* O_i point defect near the interface of a-ZrO2 on a-Al2O3, distance to interface 2 = 5.1 Å, in a-Al2O3, CN(O) = 2 at q = +2, CN(Al) = 3 at q = -2: TASK (remark: one site in one model; a metastable level in HSE06; the defect moves or rebonds away from this site; the same calculation in HSE06 missed its lab check) (0/-1) charge transition level above the a-ZrO2 VBM 1.32 eV
* an O vacancy near the interface of amorphous ZrO2 on amorphous SiO2, 1.4 Å into the amorphous SiO2 from interface 2, at a site bonded to 2 Si + 1 Zr: HISS (remark: one site in one model; a metastable level in HSE06; the same calculation in HSE06 missed its lab check) (+2/+1) charge transition level above the a-ZrO2 VBM 4.82 eV, (+1/0) charge transition level above the a-ZrO2 VBM 3.74 eV